Q: What does r2SCAN+rVV10 give for Fr₂Li₂P₂Se₆ (space group C2/m)?
A: The calculated band gap is 1.85 eV.

Q: What does r2SCAN+rVV10 give for Rb₃Pa₃US₈ (space group R3̄m)?
A: The calculated band gap is 0.00 eV.

Q: What does hybrid DFT (HSE06) give for Sc₄SbN₃ (space group P6₃/mmc)?
A: The calculated band gap is 0.00 eV.

Q: What does r2SCAN+rVV10 give for Zn₃PBr₂F (space group Pm)?
A: The calculated band gap is 2.16 eV.

Q: What does hybrid DFT (HSE06) give for BiCd2InO6 (space group R3)?
A: The calculated band gap is 1.62 eV.

Task: estimate the hybrid DFT (HSE06) result for Ce₂CmN₃ (space group Immm).
Answer: calculated band gap 0.00 eV

Q: What does hybrid DFT (HSE06) give for C4H7KO6 (space group Cc)?
A: The calculated band gap is 6.36 eV.

Q: What does DFT (r2SCAN) give for RbK3Zn2H8 (space group P-3m1)?
A: The calculated band gap is 3.59 eV.

Q: What does hybrid DFT (HSE06) give for LiCaPuO₅ (space group C2/c)?
A: The calculated band gap is 3.08 eV.

Q: What does hybrid DFT (HSE06) give for SrZnUO₅ (space group C2/c)?
A: The calculated band gap is 3.70 eV.

Task: estimate the hybrid DFT (HSE06) result for MnRuRhSi (space group F4̄3m).
Answer: calculated band gap 0.00 eV

Task: estimate the hybrid DFT (HSE06) result for BaLaMgTaO6 (space group F-43m).
Answer: calculated band gap 5.10 eV